DFT results

Crystal  System  Method  Remark  Result
ligand exchange between [BF(OH)<sub>3</sub>]⁻ and HF yielding [BF<sub>2</sub>(OH)<sub>2</sub>]⁻ and H<sub>2</sub>O in aqueous solution  -  r2SCAN-D4/SMD//B3LYP-D4 with 12 explicit outer waters  not checked against measurements, and ωB97M-V/SMD's mean absolute error on binding constants is 1.8 log units  common logarithm of the reaction equilibrium constant at 25 °C 3.4
binding of C<sub>2</sub>H<sub>4</sub>O<sub>2</sub> to [MoO<sub>3</sub>(C<sub>2</sub>H<sub>3</sub>O<sub>2</sub>)(OH)]²⁻ in water to give [MoO<sub>3</sub>(C<sub>2</sub>H<sub>3</sub>O<sub>2</sub>)<sub>2</sub>(H<sub>2</sub>O)]²⁻  ligand, in any protonation state: acetate  PBE0-D3(BJ)/SMD//B3LYP-D4 with no outer waters  not checked against measurements, and ωB97M-V/SMD's mean absolute error on binding constants is 8.1 log units  common logarithm of the reaction equilibrium constant at 25 °C 1.0
the aqueous equilibrium [TaO(OH)3(H2O)2] + NCS⁻ + H⁺ ⇌ [Ta(NCS)(OH)4(H2O)] + H2O  ligand, in any protonation state: thiocyanate  ωB97M-V/SMD//B3LYP-D4 with 12 explicit outer waters plus a DLPNO-CCSD(T) correction found without them  not checked against measurements, and ωB97M-V/SMD's mean absolute error on binding constants is 1.8 log units  common logarithm of the reaction equilibrium constant at 25 °C 1.8
aqueous equilibrium [AsCl2(OH)] + Cl⁻ + H⁺ ⇌ [AsCl3(H2O)]  -  ωB97M-V/SMD//B3LYP-D4 with 12 explicit outer waters  not checked against measurements, and ωB97M-V/SMD's mean absolute error on binding constants is 1.8 log units  common logarithm of the reaction equilibrium constant at 25 °C -8.0; standard Gibbs energy of reaction (Δ<sub>r</sub>G°) at 25 °C 45.9 kJ mol⁻¹
the aqueous equilibrium [WO2(OH)2(H2O)2] + C2H2O4 ⇌ [WO(C2O4)(OH)2(H2O)] + 2 H2O  ligand, in any protonation state: oxalate  DLPNO-CCSD(T)/CBS//B3LYP-D4 plus ωB97M-V/SMD solvation with no outer waters  not checked against measurements, and ωB97M-V/SMD's mean absolute error on binding constants is 8.1 log units  common logarithm of the reaction equilibrium constant at 25 °C 3.1
binding of neutral C<sub>2</sub>H<sub>2</sub>O<sub>4</sub> to [Ti(OH)<sub>4</sub>(H<sub>2</sub>O)<sub>2</sub>] in water yielding [Ti(C<sub>2</sub>O<sub>4</sub>)(OH)<sub>2</sub>(H<sub>2</sub>O)<sub>2</sub>] and 2 H<sub>2</sub>O  ligand, in any protonation state: oxalate  ωB97M-V/SMD//B3LYP-D4 with 12 explicit outer waters  not checked against measurements, and ωB97M-V/SMD's mean absolute error on binding constants is 1.8 log units  common logarithm of the reaction equilibrium constant at 25 °C 12.3; standard Gibbs energy of reaction (Δ<sub>r</sub>G°) at 25 °C -70.4 kJ mol⁻¹
ligand exchange between [TaF(OH)<sub>5</sub>]⁻ and HF yielding [TaF<sub>2</sub>(OH)<sub>4</sub>]⁻ and H<sub>2</sub>O in aqueous solution  -  ωB97M-V/C-PCM//B3LYP-D4 with no outer waters  not checked against measurements, and ωB97M-V/SMD's mean absolute error on binding constants is 8.1 log units  common logarithm of the reaction equilibrium constant at 25 °C 10.4
ligand exchange between [AsO<sub>2</sub>(OH)<sub>2</sub>]⁻ and H<sub>4</sub>SiO<sub>4</sub> yielding [AsO<sub>2</sub>(H<sub>3</sub>SiO<sub>4</sub>)(OH)]⁻ and H<sub>2</sub>O in aqueous solution  ligand, in any protonation state: silicate  DLPNO-CCSD(T)/CBS//B3LYP-D4 plus ωB97M-V/SMD solvation with no outer waters  not checked against measurements, and ωB97M-V/SMD's mean absolute error on binding constants is 8.1 log units  common logarithm of the reaction equilibrium constant at 25 °C -0.5